When the recoil ejection of P from the surface of bare InP(110) (kick along the outward normal to the P atom, which has 3 P-In bonds to the surface and lies 0.01 Å below the highest atom, 1.47 nm² cell at 0 K) is calculated with r²SCAN+rVV10 on r²SCAN geometries (remark: not checked against measurements), the single-point removal energy of neutral P with no geometry optimization is 5.57 eV.